Computed values

crystal  case  method  remark  result
porous OSG (SiCOH) network of composition Si$_{27}$C$_{18}$O$_{45}$H$_{54}$ with three Si atoms for every two methyl groups  reaction Si-CH3 + H2O → Si-OH + CH4 of one molecule with one Si-CH3 bond, single site chosen for a low-energy product: bond length 1.84 Å, Si under attack with 3 O and 1 C neighbors, departing C with 3 H and 1 Si neighbors and angles to the bond of 110°, 111° and 111°  transition-state theory on r2SCAN+rVV10  not checked against measurements; the glass is a bond-switching model; no tunnelling or back reaction  log10(A/s⁻¹) at 25 °C (ZPE term included in A) 13.6; log10 of the rate constant in s⁻¹ from the pre-reaction complex at 400 °C -2.7; log₁₀ k$_{eff}$ (effective rate per bond in s⁻¹, equilibrium with 1 bar gas, 400 °C) -8.3; log10(A/s⁻¹) at 400 °C (ZPE term included in A) 12.5; log10 of the rate constant in s⁻¹ from the pre-reaction complex at 900 °C 3.4; log₁₀ k$_{eff}$ (effective rate per bond in s⁻¹, equilibrium with 1 bar gas, 900 °C) -2.6
amorphous SiCN:H dielectric whose H atomic fraction is 39% (represented by Si$_{36}$N$_{22}$C$_{28}$H$_{54}$)  reaction Si-N + NH3 → Si-NH2 + H-N of one molecule with one Si-N bond, attack on the Si of one SiN4 unit, at a 1.79 Å bond selected for a low-lying product, leaving N shared by 3 Si at 112° and 127° to that bond  transition-state theory on r2SCAN+rVV10  not checked against measurements; the glass is a bond-switching model; no tunnelling or back reaction  log10(A/s⁻¹) at 900 °C (ZPE term included in A) 10.2
amorphous Si2N2O  reaction Si-N + HF → Si-F + H-N of one molecule with one Si-N bond, at one 1.75 Å bond picked as typical, with the attacked Si bonded to 4 N, and the leaving N to 3 Si at angles of 109° and 121° to the bond  transition-state theory on r2SCAN+rVV10  not checked against measurements; a learned potential made the glass; the attacked bond doesn't fully break; no tunnelling or back reaction  log10(A/s⁻¹) at 25 °C (ZPE term included in A) 14.0; log10 of the rate constant in s⁻¹ from the pre-reaction complex at 400 °C -1.4; log₁₀ k$_{eff}$ (effective rate per bond in s⁻¹, equilibrium with 1 bar gas, 400 °C) -5.6; log10(A/s⁻¹) at 400 °C (ZPE term included in A) 13.1; log10 of the rate constant in s⁻¹ from the pre-reaction complex at 900 °C 4.5; log₁₀ k$_{eff}$ (effective rate per bond in s⁻¹, equilibrium with 1 bar gas, 900 °C) -0.9
fluorosilicate glass (SiOF) with 7% F (modelled as Si36F8O68)  reaction Si-F + NH3 → Si-NH2 + HF of one molecule with one Si-F bond, at one 1.58 Å bond picked for a low transition state, with the attacked Si bonded to F at 1.58, O at 1.60, O at 1.61 and O at 1.62 Å, and the leaving F to Si at 1.58 Å, the 1st of 2 such  transition-state theory on r2SCAN+rVV10  not checked against measurements; the glass is a bond-switching model; other bonds change too; the highest of 2 saddles; rough, as the saddle's unstable mode wasn't resolved; no tunnelling or back reaction  log10(A/s⁻¹) at 900 °C (ZPE term included in A) 13.0
amorphous HfSiO4  reaction Hf-O + NH3 → Hf-NH2 + H-O of one molecule with one Hf-O bond, at one 2.16 Å bond picked as typical, with the attacked Hf bonded to 7 O, and the leaving O to 3 Hf at angles of 90° and 147° to the bond  transition-state theory on r2SCAN+rVV10  not checked against measurements; a learned potential made the glass; other bonds change too; includes the molecule's move from another atom, where it may react more easily; the attacked bond doesn't fully break; no tunnelling or back reaction  log10(A/s⁻¹) at 25 °C (ZPE term included in A) 14.0; log10(A/s⁻¹) at 400 °C (ZPE term included in A) 13.4; log10(A/s⁻¹) at 900 °C (ZPE term included in A) 13.2
hydrogenated amorphous silicon carbide (SiC:H) with 42% H (modelled as Si40C44H60)  reaction Si-C + HF → Si-F + H-C of one molecule with one Si-C bond, at one 1.9 Å bond picked for a low transition state, with the attacked Si bonded to 4 C, and the leaving C to 4 Si at angles of 86°, 121° and 122° to the bond  transition-state theory on r2SCAN+rVV10  not checked against measurements; the glass is a bond-switching model; no tunnelling or back reaction  log10(A/s⁻¹) at 900 °C (ZPE term included in A) 12.6
PSG with a cation fraction P/(P + Si) of 1/9 (model Si$_{32}$P$_{4}$O$_{74}$)  reaction P-O + HF → P-F + H-O of one molecule with one P-O bond, one typical scissile bond of 1.55 Å, first coordination shell of the attacked P: 4 O, of the leaving O: 1 P and 1 Si subtending 147°  transition-state theory on r2SCAN+rVV10  not checked against measurements; the glass is a bond-switching model; other bonds change too; the highest of 3 saddles; the H passes by way of another atom; a higher saddle may lie on the way; no tunnelling or back reaction  log10(A/s⁻¹) at 25 °C (ZPE term included in A) 13.3; log10 of the rate constant in s⁻¹ from the pre-reaction complex at 400 °C 1.9; log₁₀ k$_{eff}$ (effective rate per bond in s⁻¹, equilibrium with 1 bar gas, 400 °C) -1.0; log10(A/s⁻¹) at 400 °C (ZPE term included in A) 13.0; log10 of the rate constant in s⁻¹ from the pre-reaction complex at 900 °C 6.6; log₁₀ k$_{eff}$ (effective rate per bond in s⁻¹, equilibrium with 1 bar gas, 900 °C) 1.7
borophosphosilicate glass (BPSG) with 3 B and 2 P atoms per 14 Si atoms (Si$_{28}$B$_{6}$P$_{4}$O$_{75}$ cell)  reaction B-O + HCl → B-Cl + H-O of one molecule with one B-O bond, one typical scissile bond of 1.36 Å, first coordination shell of the attacked B: 3 O, of the leaving O: 1 B and 1 Si subtending 137°  transition-state theory on r2SCAN+rVV10  not checked against measurements; the glass is a bond-switching model; the attacked bond doesn't fully break; no tunnelling or back reaction  log10(A/s⁻¹) at 25 °C (ZPE term included in A) 13.7; log10 of the rate constant in s⁻¹ from the pre-reaction complex at 400 °C 3.6; log₁₀ k$_{eff}$ (effective rate per bond in s⁻¹, equilibrium with 1 bar gas, 400 °C) -3.3; log10(A/s⁻¹) at 400 °C (ZPE term included in A) 13.3; log10 of the rate constant in s⁻¹ from the pre-reaction complex at 900 °C 7.6; log₁₀ k$_{eff}$ (effective rate per bond in s⁻¹, equilibrium with 1 bar gas, 900 °C) 0.6
amorphous SiOCN (hydrogen content 11 at.%, cell composition Si$_{40}$O$_{40}$N$_{18}$C$_{10}$H$_{14}$)  reaction Si-N + HF → Si-F + H-N of one molecule with one Si-N bond, a single 1.72 Å bond taken as typical, Si under attack has 2 Si–O and 2 Si–N bonds, leaving N bridges 3 Si with angles of 122° and 127° to the attacked bond  transition-state theory on r2SCAN+rVV10  not checked against measurements; the glass is a bond-switching model; the attacked bond doesn't fully break; no tunnelling or back reaction  log10(A/s⁻¹) at 25 °C (ZPE term included in A) 13.6; log10 of the rate constant in s⁻¹ from the pre-reaction complex at 400 °C 2.7; log₁₀ k$_{eff}$ (effective rate per bond in s⁻¹, equilibrium with 1 bar gas, 400 °C) -1.1; log10(A/s⁻¹) at 400 °C (ZPE term included in A) 12.9; log10 of the rate constant in s⁻¹ from the pre-reaction complex at 900 °C 6.8; log₁₀ k$_{eff}$ (effective rate per bond in s⁻¹, equilibrium with 1 bar gas, 900 °C) 1.8
amorphous SiO2  reaction Si-O + HBr → Si-Br + H-O of one molecule with one Si-O bond, at one 1.64 Å bond picked for a low transition state, with the attacked Si bonded to 4 O, and the leaving O to 2 Si at an angle of 128° to the bond  transition-state theory on r2SCAN+rVV10  not checked against measurements; a learned potential made the glass; rough, as the saddle's unstable mode wasn't resolved; no tunnelling or back reaction  log10(A/s⁻¹) at 25 °C (ZPE term included in A) 10.9; log10 of the rate constant in s⁻¹ from the pre-reaction complex at 400 °C 4.4; log₁₀ k$_{eff}$ (effective rate per bond in s⁻¹, equilibrium with 1 bar gas, 400 °C) -0.1; log10(A/s⁻¹) at 400 °C (ZPE term included in A) 11.2; log10 of the rate constant in s⁻¹ from the pre-reaction complex at 900 °C 7.3; log₁₀ k$_{eff}$ (effective rate per bond in s⁻¹, equilibrium with 1 bar gas, 900 °C) 2.1
GeS$_{2}$ (amorphous)  reaction Ge-S + HF → Ge-F + H-S of one molecule with one Ge-S bond, one site chosen for a low-lying TS, d(Ge–S) = 2.25 Å, ∠Ge–S–Ge = 104°, 4 S on the attacked Ge, 2 Ge on the leaving S  transition-state theory on r2SCAN+rVV10  not checked against measurements; a learned potential made the glass; other bonds change too; the highest of 2 saddles; rough, as the saddle's unstable mode wasn't resolved; a higher saddle may lie on the way; no tunnelling or back reaction  log10(A/s⁻¹) at 25 °C (ZPE term included in A) 12.5; log10 of the rate constant in s⁻¹ from the pre-reaction complex at 400 °C 11.1; log10(A/s⁻¹) at 400 °C (ZPE term included in A) 12.5; log10 of the rate constant in s⁻¹ from the pre-reaction complex at 900 °C 11.7; log10(A/s⁻¹) at 900 °C (ZPE term included in A) 12.5
low-k organosilicate glass (SiCOH) with a 1:3 CH3:Si ratio (Si$_{30}$C$_{10}$O$_{55}$H$_{30}$ supercell)  reaction Si-CH3 + H2 → Si-H + CH4 of one molecule with one Si-CH3 bond, attack at the Si of one SiO3C1 unit, 1.83 Å bond picked for low saddle-point energy, leaving C attached to 3 H and 1 Si at 107°, 112° and 113° to this bond  transition-state theory on r2SCAN+rVV10  not checked against measurements; the glass is a bond-switching model; other bonds change too; no tunnelling or back reaction  log10(A/s⁻¹) at 900 °C (ZPE term included in A) 8.1
hydrogenated amorphous silicon nitride (SiN:H) with 20% H (modelled as Si44N62H26)  reaction Si-N + NH3 → Si-NH2 + H-N of one molecule with one Si-N bond, at one 1.72 Å bond picked as typical, with the attacked Si bonded to 4 N, and the leaving N to 3 Si at angles of 123° and 147° to the bond  transition-state theory on r2SCAN+rVV10  not checked against measurements; the glass is a bond-switching model; other bonds change too; the attacked bond doesn't fully break; no tunnelling or back reaction  log10(A/s⁻¹) at 900 °C (ZPE term included in A) 12.3